| Formula | Space group | Method | Result |
|---|---|---|---|
| Hf2Co12B7 | P-6 | r²SCAN | average partial charge on hafnium by Bader partitioning 1.88 e; average partial charge on cobalt by Bader partitioning -0.04 e; average partial charge on boron by Bader partitioning -0.47 e |
| Y2ScCSb | P4/mmm | r²SCAN | imaginary part of the interband dielectric function at 0.5 eV 15; imaginary part of the interband dielectric function at 0.75 eV 14; imaginary part of the interband dielectric function at 1 eV 23; imaginary part of the interband dielectric function at 1.25 eV 14; imaginary part of the interband dielectric function at 1.5 eV 15; imaginary part of the interband dielectric function at 2 eV 7.8 |
| Y₅Cu₂In | I4/mcm, tetragonal | r²SCAN | bare plasma frequency ω_pl 2.17 eV; √⟨v_F²⟩ 2.08 ×10⁵ m/s; bulk resistivity × electron mean free path 23.8 ×10⁻¹⁶ Ω m²; plasma frequency along the direction where it is lowest 2.16 eV; plasma frequency along the direction where it is highest 2.18 eV; ρλ along the most favorable axis 23.8 ×10⁻¹⁶ Ω m² |
| YScPdZn | P4mm, tetragonal | r²SCAN | real part of the dielectric function at 633 nm -5.5; imaginary part of the dielectric function at 633 nm 10 |